According to ωB97X-D3(BJ), gaseous MoCpH(CO)2⁻ (doublet, anion of: dicarbonyl(cyclopentadienyl)hydridomolybdenum) has a Cp spin population (Hirshfeld) of 0.10, an integrated spin density on the monoatomic H ligand of the central Mo (Hirshfeld partitioning) of 0.02, a lowest spin population on any one carbonyl ligand from Hirshfeld analysis of 0.07 and a highest CO ligand spin population (Hirshfeld) of 0.12.